Calculated properties

Crystal, Case, Method, Remark, Initial-state O 1s core-level shift (CLS) from the mean O binding energy in the defect-free film [eV], Initial-state oxygen 1s core-electron binding energy minus that of the same atom without the defect [eV]
amorphous ternary oxide containing indium and zinc in a mole ratio of 5 to 1, "O atom (bonded to 1 In and 2 Zn; 3.73 Å from the defect) at an O vacancy (charge 0; the missing O was bonded to 1 In and 2 Zn; nearest metals In at 1.7 Å, Zn at 1.7 Å, Zn at 2.6 Å, In at 3.5 Å and In at 3.6 Å)", r2SCAN, not checked against measurements; a learned potential made the glass; with the core hole its sign may differ, -0.39, 0.15
amorphous InGaZnO4 of low density (4.75 g/cm³), "O atom (bonded to 1 In and 2 Zn; 3.92 Å from the defect) at interstitial H (charge -1; as a hydroxyl; nearest metals Zn at 2.3 Å, In at 2.6 Å, In at 2.7 Å, In at 2.8 Å and Ga at 2.9 Å)", r2SCAN, "not checked against measurements; a learned potential made the glass; metals trap two of the electrons, and in HSE06 such forms are almost never as stable as charge +1; includes a lasting rearrangement of the glass; without the cell's charged background, about 0.2 eV higher per unit of positive charge; with the core hole its sign may differ", 0.08, -0.04
amorphous In-Ga-Zn oxide (In:Ga:Zn = 1:2:1), "O atom (bonded to 3 Ga; 3.39 Å from the defect) at interstitial H (charge -1; as H on metal; nearest metals In at 1.8 Å, In at 2.6 Å, In at 3.2 Å, In at 3.4 Å and Ga at 3.4 Å)", r2SCAN, "not checked against measurements; a learned potential made the glass; usually not the lowest form at this charge; without the cell's charged background, about 0.2 eV higher per unit of positive charge; with the core hole its sign may differ", 0.09, 0.31
amorphous In-Ga-Zn oxide (In:Ga:Zn = 2:1:1), "O atom (bonded to 2 In and 1 Ga; 2.81 Å from the defect) at an O vacancy (charge +2; the missing O was bonded to 3 In and 1 Zn; nearest metals In at 2.2 Å, In at 2.2 Å, In at 2.4 Å, Zn at 2.9 Å and In at 3.6 Å)", r2SCAN, "not checked against measurements; a learned potential made the glass; includes a lasting rearrangement of the glass; without the cell's charged background, about 0.2 eV higher per unit of positive charge; with the core hole its sign may differ", -0.03, 0.15